Calculated properties

| crystal | symmetry | system | theory | electron affinity [eV] |
|---|---|---|---|---|
| SrCaTi2O6 | I-42m | (100) surface, 5.4 Å film | DFT (r2SCAN) | 2.21 |